{"compound": "Hf2Mn3Ge", "space_group": "P63/mmc", "method": "DFT-PBEsol", "N(E) within ~0.4 eV of EF [states/eV per atom]": 1.084, "spin polarisation near the Fermi level [%]": 27.78, "maximum local spin moment [μB]": 0.411}
{"compound": "Ge10Si5C", "space_group": "P1", "system": "neutral Si vacancy (V_Si) (site 1 of 5), 32-atom simulation cell", "method": "r2SCAN+SOC", "N(E) within ~0.4 eV of EF [states/eV per atom]": 0.099}
{"compound": "Sr2AuIn6", "space_group": "P-3", "method": "r2SCAN+SOC", "N(E) within ~0.4 eV of EF [states/eV per atom]": 0.445}
{"compound": "Ba3Ta2TiO9", "space_group": "P-3m1", "system": "N substituting for O (next to 2 Ta), 1 in 27", "method": "DFT-HSE06", "N(E) within ~0.4 eV of EF [states/eV per atom]": 0.193}
{"compound": "Sc4PdNi2Cu", "space_group": "R-3m", "system": "substitutional Cd on the Pd site (Cd_Pd), sublattice concentration 1/4", "method": "WC", "N(E) within ~0.4 eV of EF [states/eV per atom]": 0.738}
{"compound": "Mn2CoNi3Au2N", "space_group": "Fmm2", "method": "DFT-PBEsol", "N(E) within ~0.4 eV of EF [states/eV per atom]": 0.752, "spin polarisation near the Fermi level [%]": -16.19, "maximum local spin moment [μB]": 2.888, "mixing energy relative to Mn2Ni4Au2N and Mn2Co4Au2N in the I4/mmm structure [meV per atom]": 3.638}
{"compound": "MgIrZn2", "space_group": "I4/mmm", "system": "substitutional Pt on the Ir site (Pt_Ir), sublattice concentration 1/9", "method": "DFT-HSE06", "N(E) within ~0.4 eV of EF [states/eV per atom]": 0.278}
{"compound": "SrLaCoH6", "space_group": "F-43m", "method": "r2SCAN+SOC", "N(E) within ~0.4 eV of EF [states/eV per atom]": 0.100, "highest atom-resolved orbital moment mL in absolute value [μB]": 0.047}
{"compound": "La2RuPd", "space_group": "Fm-3m", "system": "neutral Ru antisite on the La site (Ru_La), 32-atom simulation cell", "method": "DFT-r2SCAN", "N(E) within ~0.4 eV of EF [states/eV per atom]": 0.638}
{"compound": "IrPtGe", "space_group": "F-43m", "method": "DFT-PBEsol", "N(E) within ~0.4 eV of EF [states/eV per atom]": 0.338}
{"compound": "YRh4Si2", "space_group": "P42/mnm", "system": "neutral Si vacancy (V_Si), 28-atom simulation cell", "method": "DFT-HSE06", "N(E) within ~0.4 eV of EF [states/eV per atom]": 0.477}
{"compound": "Mg4RhNi", "space_group": "P4/mmm", "method": "DFT-PBEsol", "N(E) within ~0.4 eV of EF [states/eV per atom]": 0.411}
{"compound": "Y3PtGa3", "space_group": "P-1", "method": "DFT-r2SCAN", "N(E) within ~0.4 eV of EF [states/eV per atom]": 0.584}
{"compound": "TaVPd6", "space_group": "P4/mmm", "system": "substitutional Mo on the vanadium site (Mo_V), sublattice concentration 1/4", "method": "HSEsol", "N(E) within ~0.4 eV of EF [states/eV per atom]": 0.262, "net μ_spin per cell [μB]": 9.994, "maximum local spin moment [μB]": 2.411}
{"compound": "Hf2AgZn2", "space_group": "P4/mbm", "system": "neutral interstitial N (N_i), 30-atom simulation cell", "method": "DFT-r2SCAN", "N(E) within ~0.4 eV of EF [states/eV per atom]": 0.502}
{"compound": "Ge3Si3C2", "space_group": "Pm", "method": "DFT-PBEsol", "N(E) within ~0.4 eV of EF [states/eV per atom]": 0.200}